GGA-PBE run on ferroelectric orthorhombic ZrO2, neutral H_{i}, 24-atom cell, O-rich growth conditions (remark: doubtful: it includes the strain energy of another functional's geometry) finished: ΔEf = 2.4 eV